| formula | space group | case | theory | remark | result |
|---|---|---|---|---|---|
| 4H-carborundum | P6_3mc, #186 | Ta(i) center | DD-RSH-CAM | - | luminescence band width at 300 K for capture of a hole by the defect with charge +1 0.41 eV |
| SrGaAlS4 | P4/nbm | Mg on Ga's site | r²SCAN with HSE06 band edges | further charges may be stable | luminescence band width at 300 K for capture of an electron by the defect with charge 0 0.49 eV |
| tetragonal Ba2GeSb4S10 | P4_2/mbc, #135 | Fe(Sb) center, 8h site at (0.04, 0.84, 0) | r²SCAN+rVV10 with HSE06 band edges | - | luminescence band width at 300 K for capture of a hole by the defect with charge -1 0.35 eV |
| tetragonal barium zirconium nitride (BaZrN2) | P4/nmm, #129 | vanadium on the zirconium site | r²SCAN with HSE06 band edges | further charges may be stable | luminescence band width at 300 K for capture of a hole by the defect with charge 0 0.41 eV |
| rhombohedral lanthanum oxide fluoride | - | Tb(La) center | r²SCAN with HSE06 band edges | further charges may be stable | luminescence band width at 300 K for capture of an electron by the defect with charge +1 0.74 eV |
| Ta3O6N | Cm | N vacancy, site 2a at 0.94 0 0.79 | r²SCAN with HSE06 band edges | further charges may be stable; By its imaginary polar vibration the perfect crystal would distort at 0 K, and these numbers are for the undistorted form | luminescence band width at 300 K for capture of a hole by the defect with charge +2 0.65 eV |
| KAu(IO3)4 | C2 | O vacancy, site 4c at 0.03 0.43 0.2 | r²SCAN with HSE06 band edges | further charges may be stable | luminescence band width at 300 K for capture of an electron by the defect with charge +1 0.56 eV |
| orthorhombic distrontium stannate (Sr2SnO4) | Cmce, #64 | v(O) center, 8f (0, 0.16, 0.05) | r²SCAN with HSE06 band edges | further charges may be stable | luminescence band width at 300 K for capture of a hole by the defect with charge 0 0.69 eV |
| Li5TaO5 | C2/m | Tm on Li's site, site 4i at 0.29 0 0.15 | r²SCAN with HSE06 band edges | further charges may be stable | luminescence band width at 300 K for capture of a hole by the defect with charge +1 0.71 eV |
| chalcopyrite zinc silicon diarsenide | - | As(Si) center | r²SCAN with HSE06 band edges | - | luminescence band width at 300 K for capture of a hole by the defect with charge 0 0.21 eV |
| tetragonal magnesium beryllium tin arsenide (MgBeSn2As4) | I-4, #82 | v(As) center | r²SCAN+rVV10 with HSE06 band edges | - | luminescence band width at 300 K for capture of an electron by the defect with charge 0 0.27 eV |
| orthorhombic strontium tin oxide (SrSnO3) | Imma, #74 | Al(Sn) center | r²SCAN with HSE06 band edges | further charges may be stable; The perfect crystal gains by a distortion that a defect or a carrier set off in another calculation, so it is probably unstable at 0 K, and these numbers are for the undistorted form | luminescence band width at 300 K for capture of an electron by the defect with charge 0 0.62 eV |
| RbLiHfS3 | Cmcm | Co on Hf's site | r²SCAN with HSE06 band edges | - | luminescence band width at 300 K for capture of an electron by the defect with charge -1 0.49 eV |
| monoclinic CaTa2O(P4O13)(P2O7) | C2/m, #12 | F(O) center, Wyckoff site 4i, x = 0.28, y = 0, z = 0.46 | r²SCAN with HSE06 band edges | further charges may be stable; Its formation energy is below zero at every Fermi level, so either the crystal takes up this defect in bulk, or a competing phase that would limit it isn't listed | luminescence band width at 300 K for capture of a hole by the defect with charge 0 0.83 eV |
| orthorhombic Sc(TeO3)F | Pnna, #52 | O(F) center | r²SCAN with HSE06 band edges | further charges may be stable | luminescence band width at 300 K for capture of an electron by the defect with charge 0 0.72 eV |
| tetragonal Sr3Te2S | I4/mmm, #139 | N(S) center | r²SCAN+rVV10 with HSE06 band edges | - | luminescence band width at 300 K for capture of an electron by the defect with charge 0 0.45 eV |